Computed values

At the DFT (PBEsol) level, beta-lithium antimonide shows a theoretical density of 3.461 g/cm³, an average nearest-neighbor distance of 2.811 Å, a cell length a of 6.492 Å and an average nearest-neighbor distance at the 8-coordinate Li site of 2.811 Å. As measured, it has a density of 3.29 g/cm³ (β) and a = 6.56 Å (β, cubic).

At the WC level, K8SeTe3 (Pm-3m) (remark: doubtful: it includes the strain energy of another functional's geometry) shows an enthalpy of mixing ΔH_mix from the Fm-3m end members K2Te and K2Se of 5.606 meV/atom.

At the DFT (PBE) level, Co2RhTa (P4/mmm) (remark: doubtful: it includes the strain energy of another functional's geometry) shows a ΔEf of -0.3 eV per atom.

According to DFT (PBEsol), Na2O (sodium oxide) (Fm-3m) has a modulus of rigidity (Hill average) of 32.08 GPa, an E_VRH of 78.86 GPa, a C11 of 107.8 GPa, a C12 of 18.92 GPa and a C44 of 25.73 GPa.

According to DFT (PBEsol), GeSi (P-6m2) has a compression modulus of 81 GPa.

At the DFT (LDA) level, fcc palladium (strained +3.38% in shear between [110] and [001]) shows a D(E) averaged from about 0.2 eV below to about 0.2 eV above EF of 2.005 states/eV per atom, an average band velocity magnitude at EF of 3.077 10⁵ m/s, a Drude ħω_p (rms average over x, y and z) of 7.755 eV, a directionally averaged resistivity–mean free path product of 3.984 10⁻¹⁶ Ω m², an elastic strain energy of 4.166 meV/atom and a shear stress component of 2.953 GPa. In the lab, unstrained Pd (Fm-3m) shows a plasma energy of 5.67 eV (from infrared Drude fit, optical).

At the DFT (PBEsol) level, L10 AuCu (P4/mmm) (under 12 GPa pressure) shows a computed Eg of 0.0 eV.

At the DFT (PBEsol) level, α-boron (-2% equibiaxial strain in (0001)) shows a cell length a of 4.775 Å, a c-axis lattice parameter of 12.53 Å, a theoretical density of 2.611 g/cm³, an average nearest-neighbor distance of 1.706 Å, a smallest first-neighbour distance of boron of 1.660 Å and a distance from boron to the furthest atom in its first coordination sphere of 1.929 Å. In experiments on unstrained B (amorphous), the density is 2.37 g/cm³ (brown powder). In experiments on unstrained B (α-rhombohedral, R-3m), a = 4.908, c = 12.567 Å.